DFT results

Compound & Space group & System & experiment & Functional & Remark & Result \\
\hline
MgZn$_6$O$_7$ & Imm2, #44 & - & - & r2SCAN & - & hole effective mass m$_h$* harmonically averaged over directions 0.676 mₑ \\
Ta$_2$W$_2$Ti & C2/m, #12 & - & - & PBEsol & - & mean atomic volume 16.5 Å^3/atom \\
BeZnS$_2$ & P3m1, #156 & -1% [1$\bar{1}$00] uniaxial strain & - & PBEsol on HSE06 bands with spin–orbit coupling & - & spherically averaged electron mobility μ$_n$ (300 K) 83.33 cm2/V·s; μ$_e$ along the stress axis at room temperature 54.68 cm2/V·s; μ$_n$ (⊥ stress, avg., 300 K) 97.65 cm2/V·s; 300 K hole mobility μ$_p$, avg. over crystal directions 59.60 cm2/V·s; 300 K mobility of holes in the loading direction 100.5 cm2/V·s; μ$_p$ (⊥ stress, avg., 300 K) 39.12 cm2/V·s \\
ZnSn$_5$ & Cmmm, #65 & - & - & HSE06 & without LO-TO splitting & highest phonon wavenumber at q = 0 (without LO–TO splitting) 129 cm-1 \\
MgAuGaSe$_3$ & Cm, #8 & - & - & PET-MAD-S 1.6 (machine-learned potential) & - & lowest optical phonon frequency at Γ (imaginary shown as negative) 24.74 cm-1 \\
Hg$_2$STe & Pmn2$_1$, #31 & pressure: 1.5 GPa & - & B3PW91 & - & calculated minimum vertical band gap 0.653 eV \\
AlB2As3 & P3m1 & - & - & LDA & - & mean atomic volume 16.1 Å^3/atom \\
manganese metasilicate & Pmma, #51 & - & MnSiO3 (P-1): formation enthalpy -1320.9 kJ/mol (298 K) & r2SCAN & not the ground state; doubtful: it includes the strain energy of another functional's geometry & formation energy per atom -2.52 eV atom⁻¹ \\
GaAl$_2$As$_2$Sb & I$\bar{4}$m2, #119 & +0.75% [100] uniaxial strain & - & PBEsol & - & mean atomic volume 25.0 Å^3/atom \\
Rb$_2$CdF$_2$Br$_2$ & I4/mmm, #139 & at the lattice parameters of Rb$_2$CdF$_2$Cl$_2$ & - & B3LYP+SOC & without LO-TO splitting & highest phonon wavenumber at q = 0 (without LO–TO splitting) 276 cm-1 \\
tetragonal bismuth oxybromide & - & - & smallest direct gap 3.0 eV (293 K, optical absorption) & HSEsol & - & calculated minimum vertical band gap 3.372 eV \\
Zr$_3$NiO & Cmcm, #63 & +1.5% equibiaxial strain in (010), other strain components zero & - & r2SCAN+rVV10 & - & D(E) averaged from about 0.2 eV below to about 0.2 eV above E$_F$ 0.664 states/eV per atom; strain energy 8.567 meV per atom; mean in-plane stress σ$_∥$ (positive = tensile) 5.498 GPa \\